First-principles data

Crystal & Symmetry & System & Method & Lattice constant a [Å] & Lattice constant b [Å] & Lattice constant c [Å] & Density [g/cm³] & Mean distance to the nearest neighbour [Å] & Shortest distance from Pd to its first shell of neighbours [Å] \\
\hline
Co5Pd3 & C2/m & -3% uniaxial strain along [010] & DFT (PBEsol) & 8.520 & 2.526 & 9.057 & 10.62 & 2.492 & 2.513 \\